When Tb2RhSi3 (P63/mmc) is calculated with r2SCAN meta-GGA, the ⟨V_Bader⟩(Tb) is 16.6 Å3, the ⟨V_Bader⟩(Rh) is 22.8 Å3 and the ⟨V_Bader⟩(Si) is 19.5 Å3.

When YNiP (P-6m2) is calculated with r2SCAN meta-GGA, the d_NN(Ni–P) is 2.23 angstrom and the d_NN(Y–Ni) is 2.97 angstrom.

We ran r2SCAN meta-GGA on tetragonal La2Au4GaSi3 (#115) and found that its real part ε_1 of the complex permittivity for 633 nm light is 4.2 and its imaginary dielectric function ε_2(633 nm) is 18.

We ran r2SCAN meta-GGA on orthorhombic Mg14NiSn (#38) and found that its E_f is 0.01 eV per atom.

We ran r2SCAN meta-GGA on monoclinic Cu2Au3Al2 (#12) and found that its ε_2 at 3 eV excluding the intraband (Drude) term is 9.8 and its ε_2 at 5 eV excluding the intraband (Drude) term is 5.5.

We ran r2SCAN meta-GGA on tetragonal CrFe2Ir9 (#123) and found that its d ln M/d ln V is 1.55 and its modulus of hydrostatic compression is 304 GPa.

When tetragonal BaCaMgAu2 (#119) is calculated with r2SCAN meta-GGA, the g(E_F) is 0.64 per eV per atom.

When monoclinic SrTa2S6 (#12) is calculated with r²SCAN+rVV10, the Ta 5d orbital occupancy per atom is 3.5, the S 3p orbital occupancy per atom is 4.7 and the band center ε_3p − E_VBM of occupied S states is -2.27 eV.

We ran r²SCAN+rVV10 on orthorhombic NaTl2Br3 (#71) and found that its ⟨q_Bader⟩(Na) is 0.88 e, its ⟨q_Bader⟩(Tl) is 0.66 e and its ⟨q_Bader⟩(Br) is -0.73 e.

We ran r²SCAN+rVV10 on cubic K3NbTe4 (#217) and found that its computed direct gap E_g^dir is 1.17 eV and its computed E_g (with SOC) is 1.02 eV.

We ran r²SCAN+rVV10 on tetragonal FrAl(NH2)4 (#85) and found that its electron mass m* in the basal (ab) plane is 0.36 m_0 and its conduction-band effective mass along c is 0.40 m_0.

We ran r2SCAN meta-GGA on Rb2CeW3O12 (R-3m) and found that its W 5d orbital occupancy per atom is 3.0, its band center ε_5d − E_VBM of occupied W states is -4.35 eV, its O 2p orbital occupancy per atom is 4.8 and its band center ε_2p − E_VBM of occupied O states is -2.37 eV.

We ran r2SCAN meta-GGA on hexagonal Sc3Rh3GeAs2 (#189) and found that its ρ × λ (worst axis) is 25.6 ×10⁻¹⁶ Ω m².

We ran r2SCAN meta-GGA on Sr2Cu3AgGe4 (P-4m2) and found that its E_f is -0.33 eV per atom.

We ran r2SCAN meta-GGA on monoclinic LiCd2(SeO3)2(OH) (#14) and found that its electric field gradient V_zz at Li is 0.069 ×10²¹ V/m², its η_Q(Li) is 0.74, its size of the Li NMR quadrupolar coupling C_Q is 0.067 MHz, its Li NQR frequency ν_NQR (highest line) is 0.037 MHz, its electric field gradient V_zz at H is 4.15 ×10²¹ V/m² and its η_Q(H) is 0.02.

We ran r2SCAN meta-GGA on hexagonal BaCaPt8B2 (#191) and found that its shear modulus of elasticity is 50.5 GPa, its Young modulus is 138 GPa, its Poisson coefficient is 0.37, its D_calc is 14.6 g cm⁻³, its modulus of hydrostatic compression is 170 GPa and its universal anisotropy index (5G_V/G_R + K_V/K_R − 6) is 0.40.